## trigonal YIrBi in P31m, neutral v$_{\mathrm{Bi}}$ defect, vs. pure elements, 27 atoms/cell
r2SCAN+D3(BJ) results
formation energy: 2.2 eV

## In2Ga2PAs3 in P-4m2, neutral P-on-In antisite, 32-atom cell, from the pure elements
DFT-PBEsol results
formation energy: 2.1 eV

## tetragonal Al$_{4}$PAsSb$_{2}$ in I$\bar{4}$, neutral v$_{\mathrm{Sb}}$ defect (site 2 of 2), vs. pure elements, 40 atoms/cell
MACE-MPA-0 (machine-learned potential) results
formation energy: 2.8 eV

## tetragonal Cs$_{3}$OsO$_{4}$ in I4/mmm, neutral v$_{\mathrm{Cs}}$ defect (4-fold site), vs. pure elements, 32 atoms/cell
DFT-r2SCAN results
remark: doubtful: the cells may differ in a second way, such as a distortion that only some of them made, so their differences needn't come from the stated change
formation energy: 1.1 eV